Formula & Space group & Method & Remark & n(193 nm) \\
\hline
CuAg & Pmma & DFT-r2SCAN & doubtful: two programs disagree under PBEsol & 1.000 \\
Mo$_{2}$Cu$_{3}$ & P4/nmm & MS-PBEl & - & 1.088 \\